Computed values

formula	space group	theory	mean distance from Sc to its 12 nearest neighbours [Å]	mean distance from Nb to its 12 nearest neighbours [Å]
ScNb2Pt6Ni3	C2/m	r²SCAN	2.763	2.736